Computed values

An In atom (neighbours O at 2.00, 2.06, 2.12 and 2.12 Å; nearest metal Ga at 3.11 Å; 4.31 Å from the defect) at an O vacancy (charge +1; the missing O was bonded to 2 In and 2 Zn; nearest metals In at 2.2 Å, Zn at 2.4 Å, In at 2.5 Å, Zn at 2.6 Å and Ga at 3.7 Å) in amorphous InGaZnO4 of low density (5.24 g/cm³) was studied in r²SCAN (remark: a learned potential made the glass; this form is never the stable one in HSE06), where its s-like net spin within the atom's PAW radius equals 0.003 electrons, its spin-up minus spin-down p occupancy of the atom's PAW sphere equals 0.002 electrons and its d contribution to the atomic spin moment inside the PAW sphere equals 0.001 electrons.